Simulation summary

Lu7MgW4O24 (space group P1, triclinic) by r²SCAN+U (remark: the magnetic order is undecided) -> largest atomic moment 0.54 μB, magnetisation 0.03 T, lead of parallel spins over the best other order 0.0 meV per magnetic atom
Cu2SiO4 (space group I41/amd, tetragonal) by r²SCAN+U -> largest atomic moment 0.71 μB, magnetisation 0.00 T, lead of parallel spins over the best other order -7 meV per magnetic atom
Mn4GeAs (space group P4mm, tetragonal) by DFT-r2SCAN -> largest atomic moment 3.90 μB, magnetisation 0.00 T, size of the spin polarisation at Fermi level 0.00 %, lead of parallel spins over the best other order -75 meV per magnetic atom
Cs8Mo3O12(AsO4) (space group P1, triclinic) by r²SCAN+U (remark: the magnetic order is undecided) -> largest atomic moment 0.44 μB, magnetisation 0.02 T, lead of parallel spins over the best other order 0.0 meV per magnetic atom
Sr2CuRuO6 (space group P21/m, monoclinic) by DFT-r2SCAN -> largest atomic moment 1.33 μB, magnetisation 0.00 T, lead of parallel spins over the best other order -73 meV per magnetic atom
Eu3PtCl3 (space group I4132, cubic) by r²SCAN+rVV10 -> largest atomic moment 6.85 μB, magnetisation 1.27 T, size of the spin polarisation at Fermi level 100 %, lead of parallel spins over the best other order 36 meV per magnetic atom
Ti2FeCo3 (space group R-3m, rhombohedral) by DFT-r2SCAN -> largest atomic moment 2.58 μB, magnetisation 0.71 T, size of the spin polarisation at Fermi level 45 %, lead of parallel spins over the best other order 76 meV per magnetic atom
Ba3Ag(PF6)8 (space group Fmm2, orthorhombic) by DFT-r2SCAN (remark: the magnetic order is undecided) -> largest atomic moment 0.57 μB, magnetisation 0.01 T, lead of parallel spins over the best other order 0.0 meV per magnetic atom
cerium gallate (space group Pnma, orthorhombic) by r²SCAN+U (remark: the magnetic order is undecided) -> largest atomic moment 0.95 μB, magnetisation 0.20 T, lead of parallel spins over the best other order 0.0 meV per magnetic atom
FeCoBe2 (space group I4/mmm, tetragonal) by DFT-r2SCAN -> largest atomic moment 2.62 μB, magnetisation 0.00 T, size of the spin polarisation at Fermi level 0.00 %
Co2IrPd5Pt2 (space group P4/mmm, tetragonal) by DFT-r2SCAN -> largest atomic moment 2.28 μB, magnetisation 0.63 T, size of the spin polarisation at Fermi level 62 %, lead of parallel spins over the best other order 13 meV per magnetic atom
Fe3Cd2B (space group P4132) by DFT-r2SCAN -> largest atomic moment 2.58 μB, magnetisation 1.06 T, size of the spin polarisation at Fermi level 19 %, lead of parallel spins over the best other order 73 meV per magnetic atom
CrBO3 (space group R-3c) by DFT-r2SCAN -> largest atomic moment 2.44 μB, magnetisation 0.00 T, lead of parallel spins over the best other order -3 meV per magnetic atom
ZnNiTcO4 (space group C2221, orthorhombic) by r²SCAN+U (remark: the magnetic order is undecided) -> largest atomic moment 1.67 μB, magnetisation 0.00 T, lead of parallel spins over the best other order -37 meV per magnetic atom
AgPd7O12 (space group P2/m, monoclinic) by r²SCAN+U -> largest atomic moment 0.24 μB, magnetisation 0.00 T, lead of parallel spins over the best other order -19 meV per magnetic atom
ZnV7O17 (space group P-1) by DFT-r2SCAN -> largest atomic moment 0.66 μB, magnetisation 0.00 T, lead of parallel spins over the best other order -1 meV per magnetic atom